Simulation summary

## ZrTa2C3 in Immm
r2SCAN results
average volume per atom: 11.7 Å^3/atom

## Li18PtTa17O36 in P3m1
r2SCAN results
average volume per atom: 9.6 Å^3/atom

## Zn8HfGe7Te8O48 in P312
r2SCANh results
average volume per atom: 10.8 Å^3/atom

## Hf₅ZrN₄ in C2/m, No. 12
r2SCAN results
average volume per atom: 14.0 Å^3/atom

## Mg₂Ag₃₀O in P4/mmm, No. 123, no spin
r2SCAN results
average volume per atom: 17.1 Å^3/atom

## TmPtIn in P6̄2m, No. 189
r2SCAN results
average volume per atom: 20.9 Å^3/atom

## LaGaSe₂ in Pm, No. 6
HSE06+D3 results
average volume per atom: 23.4 Å^3/atom

## Hf6ON2 in P-31m
r2SCAN+rVV10 results
average volume per atom: 15.2 Å^3/atom